At the r²SCAN on r²SCAN+rVV10 geometries level, 2H-WSe2 (P63/mmc) with Cl on 1.56% of the Se sites (5.0×10²⁰ cm⁻³) (bulk layered crystal, periodic array of neutral dopants, at the undoped r2SCAN+rVV10 lattice, no spin-orbit coupling) (remark: not checked against measurements) shows a ratio of doped to pristine band group velocity at the Fermi level, with supercell folding corrected for of 0.94, a spectral weight retained by the unfolded band at EF of 75 %, a projection of the band onto Cl atoms at the Fermi surface of 2.6 % and a projected weight of the undoped band on the atom to be replaced, at the Fermi surface of 0.4 %.
According to r²SCAN, InSb (F-43m) with Bi on 1.56% of the Sb sites (2.3×10²⁰ cm⁻³) (periodic array of neutral dopants, at the undoped r2SCAN+rVV10 lattice, no spin-orbit coupling) (remark: not checked against measurements) has a conduction electron group velocity as a fraction of the undoped band's at the filling level for one electron per dopant atom, corrected for folding by the dopant superlattice of 1, a spectral weight of the unfolded conduction band at the level corresponding to one electron per dopant of 100 %, a Bi contribution to the conduction band at the energy reached by filling it with one electron per dopant of 0.8 % and a percentage contribution of the replaced atom to the undoped conduction band, at the level it would fill to if each dopant gave one electron of 0.7 %.
According to LAK on r²SCAN geometries, Zn2SnO4 (P4122) with 3.12% of the O sites occupied by Cl (1.5×10²¹ cm⁻³) (neutral charge state, periodic dopant images, 3 Zn and 1 Sn nearest neighbours, cell held at the pristine r2SCAN lattice, site symmetry 1, SOC neglected) (remark: not checked against measurements) has a ratio of doped to pristine band group velocity at the Fermi level, with supercell folding corrected for of 0.98, a spectral weight retained by the unfolded band at EF of 96 %, a projection of the band onto Cl atoms at the Fermi surface of 1.9 % and a projected weight of the undoped band on the atom to be replaced, at the Fermi surface of 1.6 %.
At the HSE06 on r²SCAN geometries level, diamond-cubic Ge (Fd-3m) with 3.12% of its atoms replaced by Zn (1.4×10²¹ cm⁻³) (neutral dopants in a periodic supercell, undoped r2SCAN lattice parameters, without SOC, CBM taken at L) (remark: not checked against measurements; the mass is rough, as the band is strongly mixed) shows a ratio of doped to pristine band group velocity at the Fermi level, with supercell folding corrected for of 1.01.
At the TASK on r²SCAN geometries level, cubic ZnS (F-43m) with Al/(Al+Zn) = 3.12% (8.0×10²⁰ cm⁻³) (periodically doped with neutral impurities, r2SCAN cell parameters from before doping, excluding SOC) (remark: not checked against measurements) shows a ratio of doped to pristine band group velocity at the Fermi level, with supercell folding corrected for of 0.99, a spectral weight retained by the unfolded band at EF of 97 %, a projection of the band onto Al atoms at the Fermi surface of 1.8 % and a projected weight of the undoped band on the atom to be replaced, at the Fermi surface of 1.4 %.
At the LAK on r²SCAN geometries level, cubic BN (F-43m) with Be at 1.56% of the B positions and a dopant density of 1.3 × 10²¹ /cm³ (periodically doped with neutral impurities, r2SCAN cell parameters from before doping, excluding SOC) (remark: not checked against measurements) shows a ratio of doped to pristine band group velocity at the Fermi level, with supercell folding corrected for of 0.91, a spectral weight retained by the unfolded band at EF of 88 %, a projection of the band onto Be atoms at the Fermi surface of 2.1 % and a projected weight of the undoped band on the atom to be replaced, at the Fermi surface of 0.3 %.
At the LAK on r²SCAN geometries level, Mo-doped α-Ga2O3 (space group R-3c), 1.56% Mo on the Ga sublattice, 6.5×10²⁰ cm⁻³ (periodically doped with neutral impurities, r2SCAN cell parameters from before doping, excluding SOC) (remark: not checked against measurements) shows a conduction electron group velocity as a fraction of the undoped band's at the filling level for one electron per dopant atom, corrected for folding by the dopant superlattice of 0.99, a spectral weight of the unfolded conduction band at the level corresponding to one electron per dopant of 99 %, a Mo contribution to the conduction band at the energy reached by filling it with one electron per dopant of 0.3 % and a percentage contribution of the replaced atom to the undoped conduction band, at the level it would fill to if each dopant gave one electron of 0.9 %.
At the LAK on r²SCAN geometries level, R3m InGaZnO4 with 11.1% of the Zn atoms replaced by Ta (1.4×10²¹ cm⁻³) (Ga and Zn ordered into separate layers, periodic C1h impurity centers in the neutral charge state, lattice vectors from r2SCAN before doping, SOC off) (remark: not checked against measurements; another form is close in energy, and other methods may prefer it) shows a ratio of doped to pristine band group velocity at the Fermi level, with supercell folding corrected for of 1, a spectral weight retained by the unfolded band at EF of 95 %, a projection of the band onto Ta atoms at the Fermi surface of 1.9 % and a projected weight of the undoped band on the atom to be replaced, at the Fermi surface of 1.2 %.
According to LAK on r²SCAN geometries, InN (P63mc) with Si on 1.39% of the In sites (4.5×10²⁰ cm⁻³) (periodic array of neutral dopants, at the undoped r2SCAN lattice, no spin-orbit coupling) (remark: not checked against measurements) has a ratio of doped to pristine band group velocity at the Fermi level, with supercell folding corrected for of 0.99, a spectral weight retained by the unfolded band at EF of 98 %, a projection of the band onto Si atoms at the Fermi surface of 0.3 % and a projected weight of the undoped band on the atom to be replaced, at the Fermi surface of 0.6 %.
According to r²SCAN, BP (F-43m) with Te on 3.12% of the P sites (1.3×10²¹ cm⁻³) (periodic array of neutral dopants, at the undoped r2SCAN lattice, no spin-orbit coupling) (remark: not checked against measurements) has a ratio of doped to pristine band group velocity at the Fermi level, with supercell folding corrected for of 0.99, a spectral weight retained by the unfolded band at EF of 98 %, a projection of the band onto Te atoms at the Fermi surface of 5.3 % and a projected weight of the undoped band on the atom to be replaced, at the Fermi surface of 1.9 %.
According to TASK on r²SCAN geometries, cubic SrTiO3 (Pm-3m) with Si at 12.5% of the Ti positions and a dopant density of 2.1 × 10²¹ /cm³ (periodically doped with neutral impurities, r2SCAN cell parameters from before doping, excluding SOC) (remark: not checked against measurements) has a conduction electron group velocity as a fraction of the undoped band's at the filling level for one electron per dopant atom, corrected for folding by the dopant superlattice of 0.94, a spectral weight of the unfolded conduction band at the level corresponding to one electron per dopant of 89 %, a Si contribution to the conduction band at the energy reached by filling it with one electron per dopant of 0.1 % and a percentage contribution of the replaced atom to the undoped conduction band, at the level it would fill to if each dopant gave one electron of 12 %.
According to r²SCAN, InP (F-43m) with Y on 3.12% of the In sites (6.1×10²⁰ cm⁻³) (periodic array of neutral dopants, at the undoped r2SCAN+rVV10 lattice, no spin-orbit coupling) (remark: not checked against measurements) has a conduction electron group velocity as a fraction of the undoped band's at the filling level for one electron per dopant atom, corrected for folding by the dopant superlattice of 0.93, a spectral weight of the unfolded conduction band at the level corresponding to one electron per dopant of 91 %, an Y contribution to the conduction band at the energy reached by filling it with one electron per dopant of 2.8 % and a percentage contribution of the replaced atom to the undoped conduction band, at the level it would fill to if each dopant gave one electron of 1.9 %.